hexagonal ZrS2 (zirconium disulphide) [P63mc], S 2p core electrons, reference: 2H-TaS2, in space group 194
functional: r²SCAN
core-level binding energy referenced to the VBM: 160.40 eV
core-electron binding energy shift (ΔCEBE): -0.41 eV
core-level shift excluding final-state screening: -0.89 eV
final-state part of the XPS binding energy shift: 0.48 eV

Sr2InRuO6 [P21/c]
functional: r²SCAN and HSE06
highest polar longitudinal optical phonon frequency: 739 cm^-1